Calculated properties

Q: What does HSE06 give for HfPo (space group F-43m, #216) (remark: doubtful: it includes the strain energy of another functional's geometry)?
A: The total energy with respect to the NiAs structure type is 896.9 meV per atom.